First-principles data

Formula; Symmetry; System; Functional; Remark; Result
In4Sn2TeS; I-4; -; PET-MAD-S 1.6 (machine-learned potential); -; lowest q = 0 optical phonon frequency ν_opt (minus sign if imaginary) 39.24 cm⁻¹
tetragonal Au₂In₂SnSb; P-4m2; -; PBEsol; -; bulk resistivity × MFP, c direction 13.07 10⁻¹⁶ Ω m²
orthorhombic Li₃Ti₃Ir₃Sn₂Si; Imm2; -; r²SCAN; doubtful; average electron effective mass 0.92 mₑ
orthorhombic TiCu₂Ir; Pmm2; -; PBEsol; -; resistivity ρ at 300 K 26.4 micro-ohm cm
rhombohedral Cd₂GaBiO₆; R3; using the Cd₂AlBiO₆ cell parameters; r²SCAN; -; lowest q = 0 optical phonon frequency ν_opt (minus sign if imaginary) 96.09 cm⁻¹
MgVO3; Cmcm; -; SOGGA; -; magnetic moment 0.20 μ_B/atom
cubic LiVCoAl; F-43m; (001)-plane biaxial strain: +2.4%; HSE06; -; "mass per unit volume 5.029 g/cc; mean NN distance 2.490 Å; minimum first-shell distance around Co 2.490 Å; longest Co bond length in the first coordination shell 2.490 Å; lattice strain perpendicular to the (001) planes -1.597 %"
monoclinic Fe₅Ga; C2/m; -; PBEsol; -; ΔHf -0.09 eV per atom
tetragonal ordered InP₀.₈Sb₀.₂; I-4; -; HISS; -; calculated energy gap 1.56 eV
rhombohedral TlGaF₆; R-3; -; HSE06; -; volume 14.3 Å^3/atom
wurtzite indium phosphide; P6₃mc; uniaxially strained by +1.5% along [1-100]; GFN1-xTB (tight binding); -; lowest q = 0 optical phonon frequency ν_opt (minus sign if imaginary) 46.25 cm⁻¹
cubic CsO₄Br; F-43m; -; HSE06; doubtful: two programs disagree under PBEsol; ΔHf -0.36 eV per atom
Al6P5Sb; P3m1; -; GFN1-xTB (tight binding); without LO-TO splitting; highest phonon wavenumber at q = 0 (without LO–TO splitting) 461 cm⁻¹
tetragonal OBr₂; I4₁/amd; -; HISS; -; calculated direct band gap 2.523 eV
orthorhombic CuPb₂P₃; Imm2; -; LAK; doubtful: it includes the strain energy of another functional's geometry; ΔHf 0.13 eV per atom
tetragonal Ag₂GaAlSe₄; I-42m; -; HSE06; -; ΔHf -0.64 eV per atom